bare Cu(111) surface, surface Cu atom (bonded to 9 Cu, and to S of the adsorbate; level with the adsorbate-free surface's top heavy atom) beside intact adsorbed SF4, θ = 1.14 nm⁻²
functional: r²SCAN+rVV10
minimum bond distance r_min(Cu–Cu): 2.52 Å
maximum Cu–Cu bond length: 2.54 Å
Cu(surface)-S(adsorbate) bond distance: 2.29 Å